Calculated properties

Calculations on the (In_Ga + Mn_Ga) complex in α-GaN (charge +1, spin 3/2, about C1 symmetry, nucleus: Ga with 4 N at 1.93 to 1.99 Å, 3.21 Å from the atom with the most spin) with r2SCAN on HSE06 geometries (remark: the isotropic part lacks core polarization; in a test radical the isotropic part was over 25% off the all-electron value) yield an isotropic hyperfine parameter a(⁶⁹Ga) of 28.0 MHz and an axial hyperfine coupling constant b of ⁶⁹Ga (with A∥ = a + 2b) of 2.15 MHz.
With r2SCAN meta-GGA, we obtain for an O atom (bonded to 2 In and 2 Zn; 3.80 Å from the defect) at an O vacancy holding one H (charge +1; as H on metal; the missing O was bonded to 4 Zn; nearest metals Zn at 1.9 Å, Zn at 2.0 Å, Zn at 2.1 Å, Zn at 3.1 Å and Zn at 3.1 Å) in amorphous In-Zn-O with In:Zn = 1:5 (remark: such values missed their lab check; a learned potential made the glass) a ¹⁷O C_Q of -3.10 MHz and a quadrupolar asymmetry of 0.30.
Calculations on the second TS in the Ge-Si bond-breaking reaction of the SiGe model cluster Ge(SiH3)(OH)F-SiH3 with HF2⁻(aq) (3 further explicit waters, etchant at 1 mol/L, associative path; at this point: Ge-Si breaks) with B3LYP-D4/C-PCM yield a distance between the central Ge and the leaving Si of 3.502 angstrom and an imag. freq. (abs. value) of 86 cm^-1.
With HSE06 ΔSCF on r2SCAN+rVV10 geometries, we obtain for a C atom (in C7H11NTi; bonded to 3 H and N; one of 2 alike) of the adsorbed product of the step O-H* + O-Ti(C5H5)(NMe2)2* → (O)2Ti(C5H5)(NMe2)* + HNMe2 (earlier: TiCp(NMe2)3 binds at O-H and loses NMe2 as HNMe2) on hydroxylated (001) face of anatase-phase TiO2 bearing 4.7 terminal OH groups per square nanometer (coverage 0.78 per nm²) (remark: not checked against measurements; the real surface's full reconstruction is left out; the product may have lower forms) a core-level C 1s binding-energy shift (relative to C bonded to 3 H and N in gaseous TiCp(NMe2)3) of -0.03 eV.
Calculations on the gas-phase dissociative ionization e⁻ + Te(CF3)2 → Te(CF3)⁺ + CF3 + 2 e⁻ with CCSD(T)//ωB97X-D3(BJ) (remark: not checked against measurements) yield a thermochemical threshold at 0 K of 11.37 eV.
Calculations on the recoil ejection of H from the surface of H-terminated Si0.5Ge0.5(100)-(2×1) (one H per dimer atom) after addition of 3.3 HF per nm² (kick along the outward normal to the H atom, which has 1 H-Ge bond to the surface and lies 1.79 Å below the highest atom, 1.22 nm² cell at 0 K) with PBEsol on r2SCAN geometries (remark: not checked against measurements) yield a neutral H removal energy at frozen geometry of 3.19 eV.
Calculations on polar orthorhombic (Pca21) HfO2 with In on 6.25% of the cation sites and compensating vacancies on 1.56% of the O sites ((111) film at +2% biaxial strain, one quasi-random Hf30In2O63 cell, uniform polarization reversal with the polar and spacer layers swapping roles) with r2SCAN+rVV10 (remark: another path to the same state is lower) yield an average volume per cation in the transition-state structure of 35.49 Å3 and a calculated energy gap (at the transition state) of 3.9 eV.
Calculations on the band of the bend of CH bonded to two C, Pt and Ru (the highest in wavenumber of 8 such; one mode per cell) at the reacting site after the step Pt(MeCp)Me3 → C9H15Pt* + H* (Pt(MeCp)Me3 dissociates at a C-H bond of the ring's methyl) on Ru(0001) with no preadsorbed species (1.0 nm² cell) with r2SCAN+rVV10 (remark: not checked against measurements; the product may have lower forms) yield a per-cell infrared absorption intensity for light polarized normal to the surface of 1.3 km/mol.